1. reaction Ru(Me-amd)2(CO)2* → Ru(Me-amd)(CO)2* + Me-amd* on Al-terminated RuAl(100) precovered with 2.5 CH3 per nm², 1.61 nm² cell, Me-amd: N,N'-dimethylacetamidinate: harmonic transition-state theory on optB88-vdW//rev-vdW-DF2 (remark: the same calculation in rev-vdW-DF2 missed its lab check on clean surfaces' barriers; the barrier may be far too high, as the path may not begin at the reactant's lowest pose; any barrier to entering the layer is left out; DFT didn't follow the whole path; may be too fast, as any rise to the separated fragments isn't counted) log₁₀ of the reaction probability per gas-surface collision at 300 °C, without blocking by the layer 0.0